First-principles data

BEEF-vdW, on RPBE's structures predicts that the (201) surface of Ag7Al [P4/mmm] (slab: large) has an adsorption energy of H2O by BEEF-vdW of -0.22 eV, an adsorption energy of NH3 by BEEF-vdW of -0.54 eV and an adsorption energy of H2O less that of NH3 by BEEF-vdW of 0.315 eV.
BEEF-vdW, on RPBE's structures gives a (100) slab of V4W5Mo2 [C2/m, no. 12] (slab: large) an adsorption energy of H2O by BEEF-vdW of -0.77 eV, an adsorption energy of NH3 by BEEF-vdW of -0.91 eV and an adsorption energy of H2O less that of NH3 by BEEF-vdW of 0.144 eV.